Computed values

Compound	System	Theory	Remark	Result
bare α-quartz SiO2(0001), dangling bonds closed as Si–O–Si bridges	etch step (*O)3SiF + H2O(g) → (*O)2SiF(OH) + *OH (H2O breaking the Si-O back bond; once the site has reacted with 1 HF), A_cell = 1.44 nm²	r2SCAN+rVV10	charges from the smooth valence density	net charge of the gas-derived atoms at the transition state from Bader analysis -0.05 e; total Bader charge of the gas-derived atoms in the adsorbed product state -0.13 e
pristine (10-10) facet of β-phase Si3N4	etch step COF2(g) → COF (on 1 N) + F (on 1 Si) (COF2 breaking its C-F bond), A_cell = 1.32 nm²	r2SCAN+rVV10	charges from the smooth valence density	net charge of the gas-derived atoms at the transition state from Bader analysis -0.08 e; total Bader charge of the gas-derived atoms in the adsorbed product state -0.50 e
(10-10) face of AlN with no preadsorbed species	etch step CH2F2(g) → CH2 (on 1 N) + 2 F (each on 1 Al), with the surface's Al-N formed, and Al-N parted (CH2F2 breaking its C-F bond), A_cell = 0.93 nm²	r2SCAN+rVV10	crowded by its periodic images; charges from the smooth valence density	net charge of the gas-derived atoms at the transition state from Bader analysis -0.23 e; total Bader charge of the gas-derived atoms in the adsorbed product state -0.73 e
TiO2(101) (anatase), bare	reaction AlMe3 → AlMe2* + Me* (dissociative adsorption), A_cell = 1.16 nm²	r2SCAN+rVV10	charges from the smooth valence density	TS Bader charge summed over the atoms from the gas 0.42 e; total Bader charge of the atoms that came from the gas, with the products adsorbed 0.53 e